Calculated properties

- NbMoS2Se2 (space group C2/m): MS1 (remark: doubtful: it includes the strain energy of another functional's geometry) enthalpy of formation -0.82 eV atom⁻¹
- cubic intermetallic LaYRhCu (110) (space group F-43m), 4.9 Å thick film: r2SCAN+SOC surface energy σ 0.78 J/m2
- filled Re3B-type V3PN (110), 11.7 Å thick film: HISS E_vac − EF 3.80 eV
- tetragonal intermetallic Ca2Ag (space group I4/mmm): PBEsol minimum optical phonon frequency ω_min at the Γ point (imaginary modes negative) 112.7 cm^-1
- Na4Al2Sc2Te5Se3 (space group Cm): B3PW91 calculated band-gap energy 1.20 eV
- tetragonal intermetallic La2ScZn (space group P4mm): N12-SX near-Fermi-level density of states (DOS, window half-width ≈ 0.2 eV) 0.797 states/eV per atom, average Fermi velocity 4.321 10⁵ m/s
- Fe2Co2PtNi (space group P-3m1), (10-10) surface, 10.5 Å film: PBEsol calculated band-gap energy 0.00 eV
- tetragonal SbVO4 (space group I4_1md), neutral Sb-site vacancy, 24 atoms per supercell, pure elements as reference: r2SCAN (remark: doubtful) defect formation enthalpy ΔHf 4.01 eV